compound; space group; system; method; result
(101)-oriented VSn2 surface; I4/mcm, tetragonal; 4.1 Å thick film; r²SCAN; "average distance from each atom to its closest neighbor 2.460 Å; slab thickness between the outermost nuclei 2.431 Å; shortest nearest-neighbor distance 2.058 Å"
(001)-oriented TiCoP surface; Pnma, orthorhombic; 13.5 Å thick film; r²SCAN; "average distance from each atom to its closest neighbor 2.316 Å; slab thickness between the outermost nuclei 12.40 Å; shortest nearest-neighbor distance 2.165 Å"
Co3Pt4Ni2; -; (100)-cut slab, ca. 8 Å thick, in the ordered crystal's own setting, outermost Pt sites occupied by Al; GGA-PBEsol; "average distance from each atom to its closest neighbor 2.455 Å; thickness excluding van der Waals radii 6.244 Å; substituent–host nearest-neighbor distance in the film 2.441 Å"
(11-20)-oriented Ti4AuC2Sb surface; P-6m2, hexagonal; 6.2 Å thick film; r²SCAN; "average distance from each atom to its closest neighbor 2.207 Å; slab thickness between the outermost nuclei 5.723 Å; shortest nearest-neighbor distance 1.984 Å"
Mg2HfZn3; P4/mmm; (110) surface, 8.9 Å film; r²SCAN; "average distance from each atom to its closest neighbor 2.773 Å; slab thickness between the outermost nuclei 7.367 Å; shortest nearest-neighbor distance 2.750 Å"
(11-20)-oriented Y4InSnC2 surface; P-6m2, hexagonal; 5.4 Å thick film; r²SCAN; "average distance from each atom to its closest neighbor 2.506 Å; slab thickness between the outermost nuclei 3.457 Å; shortest nearest-neighbor distance 2.289 Å"
(110)-oriented AuAgIn surface; I4mm, tetragonal; 6.7 Å thick film; GGA-PBEsol; "average distance from each atom to its closest neighbor 2.829 Å; slab thickness between the outermost nuclei 4.989 Å; shortest nearest-neighbor distance 2.817 Å"
(100)-oriented NaMg2AlS4 surface; I-42m, tetragonal; 9.0 Å thick film; HSE; "average distance from each atom to its closest neighbor 2.348 Å; slab thickness between the outermost nuclei 8.694 Å; shortest nearest-neighbor distance 2.197 Å"